First-principles data

Task: estimate the MACE-MPA-0 (machine-learned potential) result for the hafnium zirconium titanium nitride HfZrTiN3 [P3m1].
Answer: atomic volume 11 Å^3/atom

Q: What does PBEsol give for the vanadium niobium carbide VNbC2 [P4/mmm]?
A: The heat of formation is -0.5 eV/atom.